Q: What does GGA-PBEsol give for Al2 Hf1 O6 Pb1 in P4/mmm (at p = 4 GPa)?
A: The dilatation ΔV/V is -1.820 %.

Q: What does GGA-PBEsol give for ordered Hf0.5Ti0.5N in P4/mmm (at p = 2 GPa)?
A: The dilatation ΔV/V is -0.677 %.

Q: What does GGA-PBEsol give for Ag1 Cl2 Cu1 in P-4m2 (at p = 3 GPa)?
A: The dilatation ΔV/V is -6.611 %.

Q: What does rev-vdW-DF2 give for B1 Ga1 N1 P1 in P3m1 (at p = 1.5 GPa)?
A: The dilatation ΔV/V is -3.261 %.

Q: What does GGA-PBE give for Sr2BiNbO6 in P4/mmm (at 20 GPa)?
A: The dilatation ΔV/V is -12.16 %.

Task: estimate the GGA-PBE result for O6 Sn1 Sr2 Ta1 in P4/mmm (at p = 1.5 GPa).
Answer: dilatation ΔV/V -1.202 %

Q: What does GGA-PBEsol give for Ga2TeS in P4/mmm (at 4 GPa)?
A: The dilatation ΔV/V is -5.225 %.

Q: What does GGA-PBE give for C2 Si1 Ti1 in P63mc (at p = 4 GPa)?
A: The dilatation ΔV/V is -2.156 %.

Q: What does GGA-PBEsol give for Co2 Ni2 Pd1 in R-3m (at p = 10 GPa)?
A: The dilatation ΔV/V is -4.004 %.

Q: What does GGA-PBEsol give for ordered Sn0.25Ge0.375Si0.375 in P3m1 (at p = 8 GPa)?
A: The dilatation ΔV/V is -9.454 %.

Q: What does GGA-PBEsol give for Co2 Ir1 Pd2 Si5 in P4mm (at p = 6 GPa)?
A: The dilatation ΔV/V is -2.608 %.

Task: estimate the GGA-PBEsol result for Al1 Ga5 N5 P1 in P3m1 (at p = 4 GPa).
Answer: dilatation ΔV/V -2.371 %